Calculated properties

1. rhombohedral ZnIn2S4 (R3m): r2SCAN+rVV10 ΔHf -0.76 eV atom⁻¹
2. La3PtSn (Pnma): r2SCAN+rVV10 ΔHf -0.95 eV atom⁻¹
3. ordered ZnSe0.2S0.8 (I-4): DFT (r2SCAN) ΔHf -0.95 eV atom⁻¹
4. Ir4Ge5 (iridium germanide) (P-4c2): DFT (r2SCAN) ΔHf -0.35 eV atom⁻¹